{"formula": "rhombohedral bismuth scandium telluride BiScTe3", "sg": "R3m", "case": "sheet, 1L", "xc": "GW (G₀W₀@r2SCAN)", "calculated E_g [eV]": 1.0}
{"formula": "hexagonal titanium vanadium molybdenum nitride TiVMo2N4", "sg": "P-6m2", "xc": "TM", "remark": "doubtful: it includes the strain energy of another functional's geometry", "ΔH_f [eV atom⁻¹]": -1.0}